Computed values

ordered TlGa₁.₅Al₁.₅Te₅ in R32
functional: r²SCAN
net moment: 0.00 μB/atom

Ag₃Pb₂Ge₃As₆ in I-43m
functional: r²SCAN
energy of formation: -0.06 eV/atom